Computed values

compound; space group; case; theory; remark; result
YScCu₂Te₄; P2/m; -; MACE-MPA-0+D3(BJ) (machine-learned potential); -; minimum optical phonon frequency ω_min at the Γ point (imaginary modes negative) 42.07 cm-1
BaSrZr₂O₆; Imm2; +2% uniaxial deformation along [100], cell otherwise fixed; GGA-PBEsol; -; computed smallest valence-to-conduction band gap at the same k-point 3.497 eV
W5Mo3; P4/mmm; -; LDA; doubtful; density of states within about 0.2 eV of the Fermi energy 0.467 states/eV per atom
TiV₂CrN₄; Imma; Imma ordering, 46% unlike pairs; r²SCAN; doubtful: it includes the strain energy of another functional's geometry; energy relative to the P2/m ordering -0.795 meV per atom
SrIr2O6; P-31m; +2.25% uniaxial strain along [0001], other dimensions held; HSE; -; magnetization M 0.44 Bohr magnetons per atom
Pt4Ag2InGa; P4/mmm; -1% biaxial strain in the (001) plane; r²SCAN; -; volume 16.0 Å^3/atom
Nb₃Al; P4/mmm; -; r²SCAN; -; "density of states within about 0.2 eV of the Fermi energy 0.614 states/eV per atom; G_H 60.11 GPa; polycrystalline Young's modulus (Hill) 160.8 GPa; c11 235.6 GPa; c12 143.0 GPa; c13 116.7 GPa"
ZrPt₂S₆; C2/m; uniaxial strain ∥ [010]: -1%; CAM-B3LYP; -; computed bandgap energy 4.73 eV